Calculated properties

r2SCAN predicts that the (001) face of Pt2Pd4In [C2/m] (thickness t = 12.5 Å) has a DOS near E_F (about ±0.2 eV) of 0.878 states/eV per atom.